Computed values

formula  symmetry  functional  result
CrRh4CuGa2  No. 123  r2SCAN  compression modulus 214 GPa
RbMnTiCl6  No. 15  r²SCAN+U+rVV10  Mn quadrupolar coupling magnitude 3.91 MHz; highest NQR transition frequency for Mn 1.10 MHz; Ti-site Vzz 9.00 ×10²¹ V/m²; Ti quadrupolar asymmetry parameter ηQ 0.25; Ti quadrupolar coupling magnitude 53.7 MHz; highest NQR transition frequency for Ti 11.4 MHz
CoMnSe4  No. 10  r²SCAN+rVV10  Mn quadrupolar coupling magnitude 4.99 MHz; highest NQR transition frequency for Mn 1.36 MHz
MgAl  Pmma  r2SCAN  Al quadrupolar coupling magnitude 1.16 MHz; highest NQR transition frequency for Al 0.325 MHz
YbMgGe  No. 62  r2SCAN  real dielectric function ε1(633 nm) 16; imaginary part of the dielectric constant at a wavelength of 633 nm 22
HfZrTiIn  P4/nmm  r2SCAN  Hf-site Vzz 3.24 ×10²¹ V/m²; Hf quadrupolar asymmetry parameter ηQ 0.07; Hf quadrupolar coupling magnitude 264 MHz; highest NQR transition frequency for Hf 56.6 MHz; Zr-site Vzz -8.48 ×10²¹ V/m²; Zr quadrupolar asymmetry parameter ηQ 0.01
alpha-P3N5  No. 15  r2SCAN  electron effective mass mn* (density of states) 2.4 mₑ; 300 K effective density of conduction-band states NC 9.5e+19 cm⁻³; ΔE to next CB 0.97 eV; effective mass of a hole (m*h) 1.0 mₑ; m*_DOS,h 1.1 mₑ; effective density of states for holes at T = 300 K 2.7e+19 cm⁻³
monazite NdPO4  -  r2SCAN  average net Bader charge per Nd atom 2.36 e; average net Bader charge per P atom 3.88 e; average net Bader charge per O atom -1.56 e
C20H14N6PdS4  P-1  r²SCAN+rVV10  elastic stiffness constant C45 1.0 GPa; elastic stiffness constant C46 -1.0 GPa; elastic stiffness constant C56 0.0 GPa
Ca5Mg2Al  No. 55  r2SCAN  bandwidth of hyperbolic dispersion 0.00 eV; ⟨ε2^inter⟩ (800–2500 nm) 38
K2HfF6  No. 15  r2SCAN  CBM effective mass 6.20 mₑ
SrSbF  No. 11  r²SCAN+rVV10  Sb quadrupolar coupling magnitude 612 MHz; highest NQR transition frequency for Sb 183 MHz; F-site Vzz -0.97 ×10²¹ V/m²; F quadrupolar asymmetry parameter ηQ 0.09
Ba2Pt4In3Sn  No. 115  r2SCAN  Ba 5d PDOS at EF (states/eV/Ba atom) 0.47; Pt 5d PDOS at EF (states/eV/Pt atom) 0.27; In 5s PDOS at EF (states/eV/In atom) 0.10; In 5p PDOS at EF (states/eV/In atom) 0.48; Sn 5s PDOS at EF (states/eV/Sn atom) 0.037; Sn 5p PDOS at EF (states/eV/Sn atom) 0.67
Au3NbSe4  P-43m  r²SCAN+rVV10 shifted to the HSE06 gap  589 nm absorption coefficient due to k-conserving transitions 4.6 per μm; photovoltaic efficiency limit of a 0.5 μm film from direct optical transitions 17.2 %
K2TiS3  C2/c  r²SCAN+rVV10  CBM effective mass 1.20 mₑ
Ba2Pd6PtP  C2/m  r2SCAN  Ba-site Vzz 2.22 ×10²¹ V/m²; Ba quadrupolar asymmetry parameter ηQ 0.02; Ba quadrupolar coupling magnitude 12.7 MHz; highest NQR transition frequency for Ba 6.33 MHz; P-site Vzz -4.91 ×10²¹ V/m²; P quadrupolar asymmetry parameter ηQ 0.29